DFT results

Al₂PSb (R-3m, rhombohedral)
functional: rev-vdW-DF2
density of states N(E) averaged over approximately EF ± 0.2 eV: 0.380 states/eV per atom
avg. Fermi velocity vF: 8.491 10⁵ m/s

AsCd₂I (P-6m2, hexagonal), 2 GPa
functional: revPBE
density of states N(E) averaged over approximately EF ± 0.2 eV: 0.221 states/eV per atom
avg. Fermi velocity vF: 4.996 10⁵ m/s

CuZnO2 (P-4m2)
functional: rSCAN
density of states N(E) averaged over approximately EF ± 0.2 eV: 0.571 states/eV per atom

GeMoSi₃Ti₃ (Pm, monoclinic), under biaxial strain of +3% in the (001) plane, other dimensions fixed
functional: GGA-PBE
density of states N(E) averaged over approximately EF ± 0.2 eV: 0.714 states/eV per atom
energy difference ΔE with respect to the unstrained lattice: 28.62 meV atom⁻¹
mean in-plane normal stress in the tension-positive convention: 9.415 GPa

CaZn2Cu3 (Cmmm), +3% uniaxial strain along [100]
functional: SCAN
remark: doubtful: the k-mesh, or the interpolation on it, may be too coarse
density of states N(E) averaged over approximately EF ± 0.2 eV: 0.419 states/eV per atom

S₄TaW (P-6m2, hexagonal)
functional: LDA (VWN)
density of states N(E) averaged over approximately EF ± 0.2 eV: 0.390 states/eV per atom

NNi₃Zn (Pm-3m, cubic), cell parameters taken from Ni₃ZnC
functional: WC
density of states N(E) averaged over approximately EF ± 0.2 eV: 0.678 states/eV per atom
highest spin moment of any atom: 0.000 μ_B

AgInSe₂ (silver indium selenide) (R-3m, rhombohedral), +2.4% [1-100] uniaxial strain
functional: optB88-vdW
density of states N(E) averaged over approximately EF ± 0.2 eV: 0.260 states/eV per atom
avg. Fermi velocity vF: 3.745 10⁵ m/s
energy difference ΔE with respect to the unstrained lattice: 1.129 meV atom⁻¹
uniaxial stress (tension positive): 1.070 GPa

TiMoSe2Te2 (P-6m2), +1.6% biaxial strain in the (0001) plane
functional: DFT-LDA
density of states N(E) averaged over approximately EF ± 0.2 eV: 0.434 states/eV per atom

half-Heusler AuMgSn (F-43m, cubic), 4.5 GPa
functional: GGA-PBE
density of states N(E) averaged over approximately EF ± 0.2 eV: 0.335 states/eV per atom
avg. Fermi velocity vF: 10.20 10⁵ m/s
direction-averaged ωp: 6.722 eV
ρ0λ averaged over transport directions: 11.88 10⁻¹⁶ Ω m²

Ge₂IrMo (P2₁, monoclinic), under biaxial strain of -2.4% in the (001) plane, other dimensions fixed
functional: GGA-PBEsol
density of states N(E) averaged over approximately EF ± 0.2 eV: 0.615 states/eV per atom
energy difference ΔE with respect to the unstrained lattice: 26.21 meV atom⁻¹
mean in-plane normal stress in the tension-positive convention: -12.43 GPa

BNi₆Si₂ (P-62m, hexagonal), +0.8% [0001] uniaxial strain
functional: GGA-PBE
density of states N(E) averaged over approximately EF ± 0.2 eV: 0.441 states/eV per atom

HgSeSnTe (Pmm2, orthorhombic), -3% [001] uniaxial strain
functional: GGA-PBEsol
density of states N(E) averaged over approximately EF ± 0.2 eV: 0.225 states/eV per atom
avg. Fermi velocity vF: 7.133 10⁵ m/s
energy difference ΔE with respect to the unstrained lattice: 2.688 meV atom⁻¹
uniaxial stress (tension positive): -1.106 GPa

B₃Ga₂N₄Sb (R3m, rhombohedral)
functional: PBE+D3(BJ)
remark: doubtful
density of states N(E) averaged over approximately EF ± 0.2 eV: 0.083 states/eV per atom

PbSnO2Se (I4mm)
functional: optB88-vdW
density of states N(E) averaged over approximately EF ± 0.2 eV: 0.415 states/eV per atom

MoS₃SeTi (P3m1, trigonal), cell parameters taken from WMoS₃Se
functional: PBE+D3(BJ)
density of states N(E) averaged over approximately EF ± 0.2 eV: 0.270 states/eV per atom